With PW91, we obtain for BeY$_{2}$As$_{2}$Te (#187) (remark: doubtful; without LO-TO splitting) a highest Γ-point phonon frequency of 842 cm-1.

With PBEsol, we obtain for P-Ti$_{3}$AlC a density of states within about 0.2 eV of the Fermi energy of 0.585 states/eV per atom.

Calculations on LuNbO$_{2}$Se$_{2}$ (#115) with LDA yield a cell volume per atom of 18 Å³/atom.

Calculations on BaFeCu9As4 (C2/m) with PBE yield a maximum atom-resolved spin moment of 2.460 Bohr magnetons.

With r2SCAN+D3(BJ)-ATM, we obtain for a freestanding sheet of sodium hexachloroniobate (NaNbCl$_{6}$) (+1.5% in-plane biaxial strain) a valence band maximum below the vacuum level of 8.0 eV.

Calculations on magnesium chromate (MgCrO$_{4}$) (#63) (+2% [001] uniaxial strain, lateral dimensions fixed) with optB88-vdW yield a m$_{e}$* of 2.68 mₑ.

With PET-OMat-S+D3(BJ) (machine-learned potential), we obtain for HfTiS$_{4}$ (#164) (+2% (0001) biaxial strain, out-of-plane dimension fixed) (remark: without LO-TO splitting) a highest Γ-point phonon frequency of 340 cm-1.

With rev-vdW-DF2, we obtain for hafnium ditelluride (HfTe$_{2}$) (#194) a unit-cell parameter a of 3.889 Å, a lattice constant c of 13.85 Å, a density of 7.939 g/cm^3 and a mean nearest-neighbour distance of 2.902 Å.

With optB88-vdW, we obtain for Pb$_{3}$SnI$_{8}$ (#156) a m$_{e}$* of 0.38 mₑ.

Calculations on TaVN$_{2}$ (#25) with LAK yield a cell volume per atom of 10 Å³/atom.

Calculations on MgLaInO4 (I4mm) with r²SCAN (remark: doubtful) yield a directionally averaged hole effective mass (harmonic mean) of 2.150 mₑ.

With PBE, we obtain for MnPt$_{3}$ (#123) (at the lattice parameters of MnZn$_{3}$) a mean nearest-neighbour distance of 2.676 Å and an average Pt-site bond length (12 nearest neighbors) of 2.704 Å.

With PBEsol, we obtain for MgCd2SeTe2 (P3m1) (-1.6% uniaxial strain along [1-100]) a cell volume per atom of 31 Å³/atom.

With MACE-MPA-0 (machine-learned potential), we obtain for InScO$_{3}$ (#156) a C11 of 244.8 GPa, a C12 of 139.2 GPa, a C13 of 78.51 GPa, a C33 of 167.1 GPa and a C44 of 68.21 GPa.

Calculations on InGa$_{3}$Se$_{2}$S$_{2}$ (#156) (+3.6% isotropic strain within the (0001) plane) with r2SCAN+D3(BJ) yield a calculated band-gap energy of 0.6 eV.

With PBEsol, we obtain for TiTa3N4 (R-3m) (at 2 GPa) a density of states within about 0.2 eV of the Fermi energy of 0.442 states/eV per atom.